Calculated properties

Calculations on Si2N2O (Cmc21) with GW (G0W0@PBE) yield a theoretical smallest direct gap of 7.075 eV.
Calculations on CaN2Sn (No. 166) with GLLB-SC yield a hole mass (harmonic mean over directions) of 0.921 m_e.
With r2SCAN+SOC, we obtain for Ag2TaTi (No. 187) (remark: doubtful: the average over energy may be far from the value at the Fermi level itself, and can even change the other way) a density of states within about 0.2 eV of the Fermi level of 0.953 states/eV per atom.
With PBE, we obtain for C15 CaPd2 (No. 227) a volume of 19 Å³/atom.